First-principles data

Na2CaGe in Fm-3m; HSEsol; theoretical minimum direct energy gap: 0.330 eV; harmonic average of the effective mass of holes over crystal directions: 0.065 mₑ; elastic tensor component C11: 26.63 GPa; elastic tensor component C12: 28.84 GPa; elastic tensor component C44: 35.59 GPa
zinc-blende cadmium(II) selenide, (110) biaxial strain, ε_∥ = +2.4%, ε_⊥ = 0; HSE12s; theoretical minimum direct energy gap: 1.422 eV; harmonic average of the effective mass of holes over crystal directions: 0.298 mₑ [experimental value: unstrained CdSe (P63mc): hole mass 0.6 m_e (density-of-states); unstrained CdSe (zincblende, F-43m): band gap 1.7 eV (300 K)]
monofluorosilane in P2₁/c, +2.25% shear deformation between [001] and [010]; DD-r2SCANH; theoretical minimum direct energy gap: 10.54 eV
C₁₄H₁₂N₂S₄ in P1̄; HSEsol; theoretical minimum direct energy gap: 1.596 eV; harmonic average of the effective mass of holes over crystal directions: 3.889 mₑ
Zn₃Mg₃Se₂Te₄ in Cm, in the unit cell of Cd₃Mg₃Se₂Te₄; HSE06; theoretical minimum direct energy gap: 2.036 eV
K₄AuCuAsP in Cm, under 3 GPa pressure; HSE12; theoretical minimum direct energy gap: 2.021 eV
WMo3Se8 in P-6m2; HSE06+D3(BJ); theoretical minimum direct energy gap: 1.750 eV
potassium sodium tantalum oxide (KNaTa₂O₆) in Amm2, under 5 GPa pressure; HSE06@PBE; theoretical minimum direct energy gap: 4.262 eV
Pb₆CdSTe₆ in R3m; EV93; theoretical minimum direct energy gap: 0.996 eV
calcium strontium titanium oxide (CaSrTi₂O₆) in P4/mmm; PBE0; theoretical minimum direct energy gap: 4.312 eV
W₂S₃Se in R3m, -3.6% biaxial strain parallel to (0001); DD-r2SCANH+SOC; theoretical minimum direct energy gap: 2.392 eV
titanium orthosilicate in I4₁/a, +3% uniaxial strain parallel to [110]; revTPSS; theoretical minimum direct energy gap: 2.522 eV